DFT results

Task: estimate the AM05 result for Hf3ZrN4 (Pm-3m).
Answer: computed band gap E_g 0.0 eV